Task: estimate the r2SCAN+rVV10 result for Rb2Se5 [P212121].
Answer: net magnetic moment 0.0 μB per atom

Task: estimate the r2SCAN+rVV10 result for Hf3Sn5S12 [P-1].
Answer: net magnetic moment 0.0 μB per atom

Q: What does r2SCANh give for Cu3SiSe3 [R-3]?
A: The net magnetic moment is 0.0 μB per atom.

Q: What does r2SCAN give for MgAl [Pmma]?
A: The net magnetic moment is 0.0 μB per atom.

Q: What does r2SCAN give for In16O17 [Cm]?
A: The net magnetic moment is 0.0 μB per atom.

Q: What does r2SCAN+rVV10 give for Hg4ZnBr10 [R-3m]?
A: The net magnetic moment is 0.0 μB per atom.

Task: estimate the r2SCAN+rVV10 result for MgGe3Te4 [R3m].
Answer: net magnetic moment 0.0 μB per atom

Task: estimate the r2SCAN result for Li3CaMgGe4 [Amm2].
Answer: net magnetic moment 0.0 μB per atom

Q: What does r2SCAN give for CdZn2S3 [Cc]?
A: The net magnetic moment is 0.0 μB per atom.

Q: What does r2SCAN+rVV10 give for LaRu3C [Pm-3m]?
A: The net magnetic moment is 0.0 μB per atom.

Task: estimate the r2SCAN result for Ba4Ir6O19 [I23].
Answer: net magnetic moment 0.0 μB per atom

Task: estimate the r2SCAN+U+rVV10 result for SnMoO2F6 [Amm2].
Answer: net magnetic moment 0.0 μB per atom

Task: estimate the r2SCAN+U result for Ni7GeO12 [C2].
Answer: net magnetic moment 0.0 μB per atom

Task: estimate the HSE06 result for Tm3YO6 [Ibca] (remark: 4f moments left out).
Answer: net magnetic moment 0.0 μB per atom

Task: estimate the r2SCAN result for Cs4Rb2Ti2O7 [P21/c].
Answer: net magnetic moment 0.0 μB per atom

Q: What does r2SCAN give for Li3MgHf8Zr4N16 [Fmm2]?
A: The net magnetic moment is 0.0 μB per atom.